DFT results

The (100) facet of aluminum antimonide (AlSb) (P42/mnm, no. 136) (18.7 Å thick layer) was studied in DFT-HSE06 (remark: doubtful: it includes the strain energy of another functional's geometry), where its surface energy γ equals 0.50 J m⁻².
the (101) Mn8Co surface (I4/mmm, no. 139) (9.4 Å thick layer) was studied in SevenNet-0 (machine-learned potential), where its surface energy γ equals 2.33 J m⁻².
Within DFT-PBEsol, Sc2HfRu3 (P4/mmm, no. 123) is found to have a density of electronic states g(E) within roughly 0.4 eV on either side of the Fermi level of 0.711 states/eV per atom.
A neutral Tl vacancy in CaTl2O4 (Cmcm) (42-atom cell, from the pure elements) was studied in rVV10 (remark: doubtful: it includes the strain energy of another functional's geometry), where its E_f equals 5.07 eV.